Calculated properties

crystal & space group & system & theory & remark & result \\
\hline
lithium zinc gallium selenide LiZn$_2$GaSe$_4$ & I$\bar{4}$2m & substitutional tin impurity at the gallium site, substituted fraction x = 1/4 & N12 & doubtful & total spin magnetic moment of the cell 0.097 μ_B; maximum local spin moment 0.016 μ_B \\
ilmenite-type magnesium metagermanate & R$\bar{3}$ & substitutional cobalt impurity at the germanium site, substituted fraction x = 1/14 & r²SCAN & - & total spin magnetic moment of the cell 5 μ_B; maximum local spin moment 3.228 μ_B \\
θ-aluminum oxide & - & substitutional niobium impurity at the aluminum site (6-fold site), substituted fraction x = 1/12 & r²SCAN & - & total spin magnetic moment of the cell 2 μ_B \\
Cs$_3$RbCd$_2$Pb$_2$ intermetallic & Pm & neutral vacancy on the cesium sublattice (site 3 of 3), 32-atom supercell & BLYP & - & total spin magnetic moment of the cell 0.998 μ_B; maximum local spin moment 0.051 μ_B \\
tungsten aluminum oxide WAlO$_4$ & C2/m & substitutional magnesium impurity at the tungsten site, doped with 25% magnesium & TPSSh & - & total spin magnetic moment of the cell 0.000 μ_B; maximum local spin moment 0.003 μ_B \\
MgAgAs-type TiPtGe & - & substitutional lanthanum impurity at the titanium site, substituted fraction x = 1/8 & PBEsol & doubtful & total spin magnetic moment of the cell 0.296 μ_B; maximum local spin moment 0.023 μ_B \\
Cs$_6$Na$_3$Ir$_3$O$_2$Cl$_{16}$ & P1 & dopants close together & LDA & - & total spin magnetic moment of the cell 2 μ_B; maximum local spin moment 0.876 μ_B \\
gallium aluminum arsenide Ga$_6$AlAs$_7$ & R3 & neutral vacancy on the arsenic sublattice (site 1 of 3), 42-atom supercell & PBEsol & doubtful & total spin magnetic moment of the cell 0.241 μ_B; maximum local spin moment 0.019 μ_B \\